SnBiSbTe$_{4}$ (#12), neutral antisite Te on the Sn sublattice (Te$_{Sn}$), 42-atom cell, from the pure elements | PET-OMat-S (machine-learned potential) (remark: doubtful: it includes the strain energy of another functional's geometry) | defect formation energy 1.19 eV